Computed values

monoclinic hafnium dioxide (P2_1/c, monoclinic), native O interstitial neighboring H at an interstitial site, charge -1, C1 symmetry, local vibrational mode: the 2nd highest of 3, a bend or wag of H across its bond to O
functional: r²SCAN
share of the mode's kinetic energy (on the defect's H): 0.95
share of the mode's kinetic energy (on the defect's O): 0.03